DFT results

| Crystal | Space group | System | experimental value | Functional | Remark | Result |
|---|---|---|---|---|---|---|
| WC-type VN | P-6m2 | - | VN (NaCl type, Fm-3m): shear modulus = 142 GPa; VN (cubic, Fm-3m): Young's modulus = 380 GPa (298 K) | DFT-PBEsol | - | DOS near E$_{F}$ (about ±0.2 eV) 0.152 states/eV per atom; Fermi-surface average of v$_{F}$ 2.536 10⁵ m/s; Hill shear modulus 281.8 GPa; E$_{VRH}$ 671.8 GPa; C$_{11}$ 672.5 GPa; C$_{12}$ 207.1 GPa |
| D022-TiGa$_{3}$ | - | - | - | DFT-r2SCAN | - | DOS near E$_{F}$ (about ±0.2 eV) 0.332 states/eV per atom; Fermi-surface average of v$_{F}$ 6.016 10⁵ m/s; direction-averaged Drude plasma frequency 4.819 eV; in-plane Drude plasma frequency 4.977 eV; ħω_p,c 4.489 eV; product of resistivity and electron mean free path, averaged over directions 14.35 10⁻¹⁶ Ω m² |
| hexagonal close-packed La | - | under biaxial strain of -0.75% in the (10$\bar{1}$0) plane | - | PBEsol+SOC | - | DOS near E$_{F}$ (about ±0.2 eV) 1.879 states/eV per atom |
| VTaC$_{2}$ | P$\bar{6}$m2, #187 | - | - | DFT-r2SCAN | - | DOS near E$_{F}$ (about ±0.2 eV) 0.537 states/eV per atom; Fermi-surface average of v$_{F}$ 4.699 10⁵ m/s; direction-averaged Drude plasma frequency 5.432 eV; in-plane Drude plasma frequency 4.625 eV; ħω_p,c 6.763 eV; product of resistivity and electron mean free path, averaged over directions 8.644 10⁻¹⁶ Ω m² |
| YCdPb | F$\bar{4}$3m, #216 | - | - | DFT-PBEsol | - | DOS near E$_{F}$ (about ±0.2 eV) 0.641 states/eV per atom; Fermi-surface average of v$_{F}$ 5.243 10⁵ m/s; Hill shear modulus 6.97 GPa; E$_{VRH}$ 20.00 GPa; C$_{11}$ 59.29 GPa; C$_{12}$ 47.45 GPa |
| SrZn$_{2}$Sb$_{2}$ | P$\bar{3}$m1, #164 | biaxially strained by +4.5% in the (0001) plane, cell otherwise fixed | - | PBE+D3(BJ) | doubtful | DOS near E$_{F}$ (about ±0.2 eV) 0.063 states/eV per atom |
| HfRuPtSi$_{2}$ | I$\bar{4}$m2, #119 | - | - | DFT-r2SCAN | - | DOS near E$_{F}$ (about ±0.2 eV) 0.338 states/eV per atom; Hill shear modulus 97.82 GPa; E$_{VRH}$ 254.6 GPa; C$_{11}$ 330.8 GPa; C$_{12}$ 161.1 GPa; C$_{13}$ 139.5 GPa |
| WHfN2 | P-6m2 | - | - | DFT-PBEsol | - | DOS near E$_{F}$ (about ±0.2 eV) 0.171 states/eV per atom; Fermi-surface average of v$_{F}$ 2.673 10⁵ m/s; Hill shear modulus 209.8 GPa; E$_{VRH}$ 516.6 GPa; C$_{11}$ 601.9 GPa; C$_{12}$ 190.2 GPa |